First-principles data

* TaPd2Cu in P4/mmm, (110) surface, 6.0 Å film: rev-vdW-DF2 work function 4.81 eV
* Ti5Ta(10-10) surface in P-62m, no. 189, 8.7-Å-thick slab: DFT-HSE06 (remark: doubtful: the cells may differ in a second way, such as a distortion that only some of them made, so their differences needn't come from the stated change) work function 3.21 eV
* Sr3NiAu in C2/m, (010) surface, 8.2 Å film: DFT-r2SCAN work function 2.49 eV
* HfIn2, (010) film, about 14 Å thick, with Al for the outermost In: SCAN+rVV10 work function 4.10 eV
* Ti6CrGa5(001) surface in Immm, no. 71, 12.0-Å-thick slab: DFT (LDA) work function 4.18 eV
* Ti2TaZn6 in P6/mmm, (10-10) surface, 6.3 Å film: DFT-r2SCAN work function 4.81 eV
* Cr3N2, (0001)-oriented slab, film thickness ~7 Å: DFT-HSE06 work function 5.69 eV
* Pd6Ag5Bi(010) surface in Cmmm, no. 65, 12.5-Å-thick slab: DFT-r2SCAN work function 4.57 eV
* Ti5In, (010)-oriented slab, film thickness ~12 Å: HSE12 work function 4.04 eV
* VW2GeSi5(110) surface in I4mm, no. 107, 9.0-Å-thick slab: DFT (LDA) work function 4.42 eV
* Nb3Cr(110) surface in Fm-3m, no. 225, 6.7-Å-thick slab: DFT-PBEsol work function 4.66 eV
* Ti3Fe2Pd(110) surface in P4/mmm, no. 123, 6.1-Å-thick slab: DFT-PBEsol work function 4.46 eV